Computed values

* 3C-SiC (F-43m), Mn on Si's site, neutral, 3 unpaired electrons, 1e20 defects/cm³: r2SCAN + T-matrix and Boltzmann transport (remark: this method missed its lab check; leaves out scattering by the defect's spin or reorientation; rough, as its electronic state depends on the k-points; rough, as an atom is too loosely held to be harmonic; sensitive to a small gap between the defect's levels) LTC at room temperature with the defect modelled solely by its mass difference ΔM 327 W/(m·K), lattice thermal conductivity at room temperature with defect scattering from force-constant changes only 94.9 W/(m·K)